DFT results

According to SevenNet-0 (machine-learned potential), the lanthanum iron silicide LaFeSi in P4/nmm, #129 (uniaxial strain ∥ [001]: -1.5%) has a lowest optical-branch frequency at the BZ center (negative for an imaginary mode) of 71.79 cm-1.
At the rigid-ion Morse (force field) level, tetragonal barium titanium oxide ((110)-plane biaxial strain: +0.8%) (remark: doubtful) shows a strain energy per atom of 1.771 meV/atom and an average in-plane stress (σ_xx + σ_yy)/2 (tensile > 0) of 2.716 GPa.
At the DFT (PBE) level, ordered Ta₁.₅Nb₀.₅O₅ in Pm, #6 shows a unit-cell parameter a of 3.868 Å, a lattice constant b of 3.886 Å, a lattice constant c of 13.15 Å, a mass per unit volume of 6.683 g/cm3, a nearest-neighbor distance averaged over all atoms of 1.942 Å and a β angle of the conventional unit cell of 90.30 degrees.
At the r2SCAN meta-GGA level, the cobalt iridium nickel silicide CoIr₃Ni₂Si₃ in P3m1, #156 shows an average DOS within approximately ±0.2 eV of the Fermi level of 0.485 states/eV per atom, a DOS spin polarization near E_F of -21.02 % and a maximum spin magnetic moment on a single atom of 1.407 Bohr magnetons.
According to SevenNet-0 (machine-learned potential), the platinum nickel silicide PtNiSi in F4̄3m, #216 ((110)-plane biaxial strain: +3%) has a strain energy per atom of 8.841 meV/atom and an average in-plane stress (σ_xx + σ_yy)/2 (tensile > 0) of 2.862 GPa.
At the PBE+D3(BJ) level, the copper bismuth selenide CuBiSe₂ in P3m1, #156 shows an average DOS within approximately ±0.2 eV of the Fermi level of 0.401 states/eV per atom and an average band velocity magnitude at E_F of 4.007 10⁵ m/s.
At the rev-vdW-DF2 level, lithium chloride in I4/mmm, #139 shows a computed minimum direct band gap of 5.670 eV. As measured, LiCl (NaCl structure, Fm-3m) has a band gap of 9.4 eV.
According to HSE06@PBE, rock-salt silver(I) chloride (initial structure: rock salt) has a computed VBM–CBM gap of 2.35 eV. In the lab, it shows a band gap of 3.25 eV (indirect).
According to DFT (PBE), WCrO4 in Cmmm (+0.5% uniaxial strain along [001]) (remark: doubtful) has an average DOS within approximately ±0.4 eV of the Fermi level of 0.197 states/eV per atom.
At the HSE06@PBE level, ordered MoS₁.₂₅Se₀.₇₅ in P3m1, #156 shows a computed VBM–CBM gap of 0.69 eV.
According to DFT (PBE), the cesium thallium bromide CsTlBr₃ in Pm3̄m, #221 (uniaxial strain ∥ [110]: -3%) has a volume of 40.2 Å^3/atom.
According to DFT (PBEsol), Fe₂OSe in Cmmm, #65 ((001)-plane biaxial strain: +1%) has a longest Fe–X distance (X = first-shell neighbor) of 1.939 Å and a lattice strain perpendicular to the (001) planes of -1.831 %.